We ran a collision-limit estimate on CCSD(T)//PBE0-D3(BJ) with Lindemann falloff on the gas-phase reaction CH3C(CH2)NCCH2 → CH3CCH2 + CH2CN (remark: not checked against measurements) and found that its log10 of the upper-bound first-order rate constant (s⁻¹) at 300 °C under 100 Pa of N2 is -4.9. When a single gas-phase pair of neutral Kr and Lu atoms (lowest electronic state found, relative to the separated-atom limit) is calculated with scalar-relativistic PBE0 (remark: not checked against measurements), the energy relative to the separated atoms at R = 2.4 Å is 1.447 eV, the energy relative to the separated atoms at R = 2.6 Å is 0.789 eV, the energy relative to the separated atoms at R = 2.8 Å is 0.446 eV, the energy relative to the separated atoms at R = 3 Å is 0.258 eV, the energy relative to the separated atoms at R = 3.25 Å is 0.129 eV and the energy relative to the separated atoms at R = 3.5 Å is 0.060 eV. We ran transition-state theory on r2SCAN+rVV10 on the reaction Si-O + H2O → Si-OH + H-O of one molecule with one Si-O bond in porous OSG (SiCOH) with CH3/Si = 2/3 (Si27C18O45H54 cell) (one bond chosen as representative, 1.62 Å long, coordination 3 O + 1 C at the attacked Si and 2 Si at the leaving O, angle at that O 141°) (remark: not checked against measurements; the glass is a bond-switching model; no tunnelling or back reaction) and found that its log10 of the pre-exponential factor in s⁻¹ at 900 °C, including the zero-point contribution is 11.9. We ran r2SCAN on an In atom (bonded to 6 O; 2.70 Å from the defect) at interstitial H (charge -1; as a hydroxyl; nearest metals In at 2.3 Å, Zn at 2.4 Å, In at 2.6 Å, In at 2.7 Å and In at 3.4 Å) in In-Ga-Zn oxide (amorphous, 4:1:1 metal atomic ratio) (remark: such values missed their lab check, which had only other elements; a learned potential made the glass; it may ionize in a larger cell; metals trap two of the electrons, and in HSE06 such forms are almost never as stable as charge +1; includes a lasting rearrangement of the glass) and found that its ¹¹⁵In NQCC (C_Q) is 145 MHz and its quadrupolar asymmetry parameter ηQ is 0.59. When gaseous PFCl2 (name: dichlorofluorophosphine) is calculated with CCSD(T)//ωB97X-D3(BJ) (remark: not checked against measurements), the adiabatic ionization potential is 10.16 eV, the AEA is 1.06 eV and the anion vertical electron detachment energy (VEDE) is 3.61 eV. When the reaction OH* + phenol → OPh* + H2O on non-crystalline SiO2 with 4.1 surface OH groups per square nanometer (A = 1.45 nm², P = 10 Pa) is calculated with transition-state theory on HSE06-D3(BJ)//r2SCAN+rVV10 (remark: r2SCAN+rVV10 missed its lab check on sticking probabilities; one patch of a glass that a learned potential made; the slab has a lower form), the log10(k_rev/s⁻¹) at 250 °C is 2.5 and the lg of the reactive collision probability at the surface at 250 °C is -8.2. We ran scalar-relativistic r2SCAN on an isolated pair of neutral Na and V atoms (lowest electronic state found, positive if the V end is positive) and found that its electric dipole moment at an internuclear distance of 0.45 Å is 2.66 D, its electric dipole moment at an internuclear distance of 0.5 Å is 2.75 D, its electric dipole moment at an internuclear distance of 0.6 Å is 2.57 D, its electric dipole moment at an internuclear distance of 0.7 Å is 1.87 D, its electric dipole moment at an internuclear distance of 0.8 Å is 0.92 D and its electric dipole moment at an internuclear distance of 0.9 Å is -0.49 D. We ran HSE06 on a defect pair of a C-for-O substitution and a N-for-O substitution in α-alumina in R-3c (charge +1, spin 1, about C1 symmetry, nucleus: Al with 5 O at 1.84 to 2.00 Å and 1 C at 2.14 Å, 2.14 Å from the atom with the most spin) (remark: the ground state is unsure; the isotropic part lacks core polarization) and found that its isotropic ²⁷Al HFCC is 57.0 MHz and its axial part b of the aluminum-27 hyperfine interaction (A∥ = A_iso + 2b) is 6.47 MHz.